Computed values

bare Mo(110) versus hydroxylated hexagonal La2O3(0001), with 10.0 OH per nm², initial uptake of MoF6 with no inhibitor, 10 Pa precursor partial pressure; transition-state theory on rev-vdW-DF2//r²SCAN+rVV10 (no better than guessing on published processes) (remark: this method missed its lab check on sticking probabilities; first steps on ideal surfaces, not a film's selectivity; the slab has a lower form; this approach missed its lab check on selectivity; uptake on La2O3 may be too high; uptake on Mo(110) may be too high); log10 of the uptake rate on Mo(110) over that on La2O3 (250 °C) 0.0; log10 of the uptake rate on Mo(110) over that on La2O3 (400 °C) 0.0; log10 of the uptake rate on Mo(110) over that on La2O3 (550 °C) 0.0